{"compound": "gas-phase reaction [Hf(OMe)4]2 → 2 Hf(OMe)4", "method": "ωB97M(2)//PBE0-D3(BJ)", "remark": "not checked against measurements", "reaction enthalpy for dissociation at 298 K [kJ/mol]": 154.3}
{"compound": "gas-phase reaction [AlMe2(OtBu)]2 → 2 AlMe2(OtBu)", "method": "CCSD(T)//PBE0-D3(BJ)", "remark": "not checked against measurements", "reaction enthalpy for dissociation at 298 K [kJ/mol]": 263.1}
{"compound": "gas-phase reaction [LuH3]2 → 2 LuH3", "method": "ωB97M-V//PBE0-D3(BJ)", "remark": "not checked against measurements", "reaction enthalpy for dissociation at 298 K [kJ/mol]": 245.2, "Gibbs free energy of reaction at 298 K and 1 bar [kJ/mol]": 188, "Gibbs free energy of reaction at 500 K and 1 bar [kJ/mol]": 149, "Gibbs free energy of reaction at 700 K and 1 bar [kJ/mol]": 110}
{"compound": "gas-phase reaction [Al(vinyl)3]2 → 2 Al(vinyl)3", "method": "r²SCAN-D4//PBE0-D3(BJ)", "remark": "not checked against measurements", "reaction enthalpy for dissociation at 298 K [kJ/mol]": 113.1}
{"compound": "the gas-phase reaction [InMe2(SH)]2 → 2 InMe2(SH)", "method": "ωB97M(2)//PBE0-D3(BJ)", "remark": "not checked against measurements", "reaction enthalpy for dissociation at 298 K [kJ/mol]": 141.6}
{"compound": "gas-phase reaction [Mo(OiPr)4]2 → 2 Mo(OiPr)4", "method": "r²SCAN-D4//PBE0-D3(BJ)", "remark": "not checked against measurements; a ground state's spin is unsure", "reaction enthalpy for dissociation at 298 K [kJ/mol]": 176.1}
{"compound": "gas-phase reaction Mo2O2F8 → 2 MoOF4", "method": "ωB97M(2)//PBE0-D3(BJ)", "remark": "not checked against measurements", "reaction enthalpy for dissociation at 298 K [kJ/mol]": 65.7}
{"compound": "gas-phase reaction [MoCl4]2 → 2 MoCl4", "method": "CCSD(T)//PBE0-D3(BJ)", "remark": "not checked against measurements; a ground state's spin is unsure", "reaction enthalpy for dissociation at 298 K [kJ/mol]": 54.7}
{"compound": "gas-phase reaction Hf2Cl8 → 2 HfCl4", "method": "r²SCAN+rVV10//PBE0-D3(BJ)", "remark": "not checked against measurements", "reaction enthalpy for dissociation at 298 K [kJ/mol]": 33.9}
{"compound": "gas-phase reaction [GaMe]2 → 2 GaMe", "method": "ωB97M-V//PBE0-D3(BJ)", "reaction enthalpy for dissociation at 298 K [kJ/mol]": 21.5, "Gibbs free energy of reaction at 298 K and 1 bar [kJ/mol]": -15, "Gibbs free energy of reaction at 500 K and 1 bar [kJ/mol]": -42, "Gibbs free energy of reaction at 700 K and 1 bar [kJ/mol]": -68}
{"compound": "the gas-phase reaction [SrF2]2 → 2 SrF2", "method": "ωB97M(2)//PBE0-D3(BJ)", "remark": "not checked against measurements", "reaction enthalpy for dissociation at 298 K [kJ/mol]": 280.7}
{"compound": "gas-phase reaction [BCl2(OH)]2 → 2 BCl2(OH)", "method": "PBE0-D3(BJ)", "remark": "not checked against measurements; the dimer is a loose pair", "reaction enthalpy for dissociation at 298 K [kJ/mol]": 22.8, "reaction entropy at 298 K and 1 bar [J/(mol K)]": 151}
{"compound": "the gas-phase reaction [Ti(OMe)4]2 → 2 Ti(OMe)4", "method": "r²SCAN-D4//PBE0-D3(BJ)", "remark": "not checked against measurements", "reaction enthalpy for dissociation at 298 K [kJ/mol]": 100.5}
{"compound": "the gas-phase reaction [Lu(NEt2)3]2 → 2 Lu(NEt2)3", "method": "r²SCAN-D4//PBE0-D3(BJ)", "remark": "not checked against measurements", "reaction enthalpy for dissociation at 298 K [kJ/mol]": 228.3}
{"compound": "gas-phase reaction [AlMe2(NEt2)]2 → 2 AlMe2(NEt2)", "method": "ωB97M-V//PBE0-D3(BJ)", "remark": "not checked against measurements", "reaction enthalpy for dissociation at 298 K [kJ/mol]": 236.1, "Gibbs free energy of reaction at 298 K and 1 bar [kJ/mol]": 159, "Gibbs free energy of reaction at 500 K and 1 bar [kJ/mol]": 113, "Gibbs free energy of reaction at 700 K and 1 bar [kJ/mol]": 70}
{"compound": "gas-phase reaction [GaH2F]2 → 2 GaH2F", "method": "ωB97M(2)//PBE0-D3(BJ)", "remark": "not checked against measurements", "reaction enthalpy for dissociation at 298 K [kJ/mol]": 161.2}
{"compound": "the gas-phase reaction Nb3F15 → 3 NbF5", "method": "ωB97M(2)//PBE0-D3(BJ)", "remark": "not checked against measurements", "reaction enthalpy for dissociation at 298 K [kJ/mol]": 193.4}
{"compound": "gas-phase reaction [Al(NCO)3]2 → 2 Al(NCO)3", "method": "r²SCAN-D4//PBE0-D3(BJ)", "remark": "not checked against measurements", "reaction enthalpy for dissociation at 298 K [kJ/mol]": 192.3}
{"compound": "gas-phase reaction [Au(Me-amd)]2 → 2 Au(Me-amd)", "system": "Me-amd: N,N'-dimethylacetamidinato", "method": "r²SCAN-D4//PBE0-D3(BJ)", "remark": "not checked against measurements", "reaction enthalpy for dissociation at 298 K [kJ/mol]": 466.7}
{"compound": "the gas-phase reaction [ZnMeEt]2 → 2 ZnMeEt", "method": "PBE0-D3(BJ)", "remark": "not checked against measurements; the dimer is a loose pair", "reaction enthalpy for dissociation at 298 K [kJ/mol]": 19.1, "reaction entropy at 298 K and 1 bar [J/(mol K)]": 172}
{"compound": "gas-phase reaction [Zr(OEt)4]2 → 2 Zr(OEt)4", "method": "r²SCAN-D4//PBE0-D3(BJ)", "remark": "not checked against measurements", "reaction enthalpy for dissociation at 298 K [kJ/mol]": 150.4}
{"compound": "the gas-phase reaction W2Cl10 → 2 WCl5", "method": "CCSD(T)//PBE0-D3(BJ)", "remark": "not checked against measurements; spin-orbit coupling is treated only roughly; a ground state's spin is unsure", "reaction enthalpy for dissociation at 298 K [kJ/mol]": 77.1}
{"compound": "gas-phase reaction [AlH2(OMe)]2 → 2 AlH2(OMe)", "method": "PBE0-D3(BJ)", "remark": "not checked against measurements", "reaction enthalpy for dissociation at 298 K [kJ/mol]": 243.5, "reaction entropy at 298 K and 1 bar [J/(mol K)]": 193}
{"compound": "gas-phase reaction [In(iBu)3]2 → 2 In(iBu)3", "method": "ωB97M(2)//PBE0-D3(BJ)", "remark": "the dimer is a loose pair", "reaction enthalpy for dissociation at 298 K [kJ/mol]": 49.7}